HISS gives the (11-20) surface of Y4SnC2Bi in P-6m2 (9.0 Å film) (remark: doubtful: it includes the strain energy of another functional's geometry) a surface energy per unit area of 1.22 J/m².
r2SCAN gives a neutral O interstitial in K3CoN6O12 in Fm-3 (44-atom cell) a largest atomic shift in the host crystal of 1.174 angstrom.
PET-MAD-S 1.6 (machine-learned potential) predicts that the (100) surface of Fr2RbNbTe4 in I-42m (13.8 Å film) (remark: doubtful: the cells may differ in a second way, such as a distortion that only some of them made, so their differences needn't come from the stated change) has a surface energy per unit area of 0.15 J/m².
mBEEF gives VW₃CN₃ in P3m1, trigonal a calculated bandgap of 0.00 eV.
r2SCAN predicts that a (100)-oriented Y₂Pt₂Bi surface in P4/mbm, tetragonal (7.9-Å-thick slab) (remark: doubtful) has an electronic DOS in a window of about ±0.2 eV centered on the Fermi energy of 0.367 states/eV per atom.
HSE06 predicts that As substituting for Sb in Zr6IrSb2 in P-62m (8.33% As) has an electronic DOS in a window of about ±0.4 eV centered on the Fermi energy of 0.553 states/eV per atom.
r2SCAN+rVV10 predicts that a (101̄0)-oriented SrNiCu₂ surface in R3̄m, rhombohedral (5.9-Å-thick slab) (remark: doubtful) has an electronic DOS in a window of about ±0.2 eV centered on the Fermi energy of 0.636 states/eV per atom.
r2SCAN predicts that a neutral calcium vacancy in CaScCu₂Ga₂ in P3̄m1, trigonal (cell size N_atoms = 36) has an average outward breathing displacement of the defect's nearest neighbours of -0.009 angstrom and a largest atomic shift in the host crystal of 0.038 angstrom.
TPSS predicts that YAlSn2 in P4/mmm has an electronic DOS in a window of about ±0.4 eV centered on the Fermi energy of 0.466 states/eV per atom.
rSCAN predicts that CsRb₂Ag₃As₂ in R3̄m, rhombohedral has a calculated bandgap of 1.56 eV.
r2SCAN gives chromium substituting for copper in L11 PtCu in R3̄m, rhombohedral (site fraction 1/16) an a of 2.730 angstrom, a lattice constant c of 12.72 angstrom, an average distance from the impurity site to the 12 nearest atoms of 2.705 angstrom and a lattice volume change on a per-atom basis of 0.549 %.
WC gives neutral magnesium on the rhodium site in Mg₂RhIn₃ in Pmma, orthorhombic (24-atom supercell, elemental reference states) (remark: doubtful: it includes the strain energy of another functional's geometry) an energy of formation of 2.02 eV.
optB88-vdW gives aluminum substituting for germanium in Mg₂Rh₅B₂Ge in P4/mbm, tetragonal (site fraction 1/4) (remark: doubtful: it includes the strain energy of another functional's geometry) a substitutional energy of -1.04 eV.
WC gives the (100) surface of SrGaN in P4/nmm (9.4 Å film) a work function Φ of 2.86 eV.
HSE06 gives Ca₄Ni in R3̄m, rhombohedral an electronic DOS in a window of about ±0.4 eV centered on the Fermi energy of 0.590 states/eV per atom.
RPA@r2SCAN gives VGe₂ in P6₂22, hexagonal a formation energy of -0.18 eV per atom.